## chalcopyrite copper aluminum ditelluride, (1 1 0) surface plane, 8.5 Å film
PBE+D3(BJ) results
remark: doubtful: it includes the strain energy of another functional's geometry
surface energy per unit area: 0.55 J m⁻²

## Li12WMoN8 (space group P-4m2), neutral point defect V_N (next to 6 Li and 1 Mo), 44-atom cell
DFT (PBEsol) results
total spin magnetic moment of the cell: 0.999 μB
highest spin magnetic moment among all atomic sites: 0.345 μB

## TiS2 (space group P63/mmc), sheet, 1 layer
PBE+D3(BJ) results
cleaving energy: 0.47 J m⁻²

## MgH4ZnO4 (space group P2/m)
r²SCAN+D3(BJ) results
computed bandgap: 3.72 eV

## KSnAs, (10-10)-oriented slab, about 7 Å thick, with Sb for the outermost As
PBE0@PBE results
ionization energy: 3.95 eV

## AlIn3P2Sb2 (space group Cm)
DFT (PBE) results
density ρ: 4.756 g cm⁻³
mean nearest-neighbour distance: 2.565 Å
a: 14.50 Å
length of lattice vector b: 4.380 Å
unit-cell parameter c: 7.555 Å
β (conventional cell): 99.83 deg

## α-chromium, (1 1 1) surface plane, 6.5 Å film
r2SCAN meta-GGA results
work function φ: 4.27 eV
observed: Cr (Im-3m): work function = 4.38 eV (298 K, surface abraded in Ar, relative to Hg at 4.52 eV, contact potential difference)

## ordered Sn0.5Ge0.5 (space group P3m1), neutral point defect Sn_Ge (site 1 of 3), 24-atom cell, Ge-rich
RPBE results
remark: doubtful: it includes the strain energy of another functional's geometry
formation energy E_f: 0.25 eV

## hexagonal Na3P (space group P63/mmc), (0001) surface, 4.4 Å film
DFT (PBE) results
surface energy per unit area: 0.33 J m⁻²

## Sc8InGaAl2N12 (space group P-1), neutral point defect V_Sc (site 1 of 4), 24-atom cell
DFT-LDA results
computed width of the largest electronic gap close to E_F: 1.073 eV
computed energy gap between occupied and unoccupied states: 0.000 eV

## Li2Si (space group R-3m), point defect Zn_Li (11-fold site), 1 in 16
DFT (PBEsol) results
substitutional energy: 0.35 eV

## β-Si3N4 (space group P63/m), (0001) surface, 5.9 Å film
DFT (PBE) results
EA: 3.95 eV
observed: Si3N4 (amorphous): electron affinity = 2.1 eV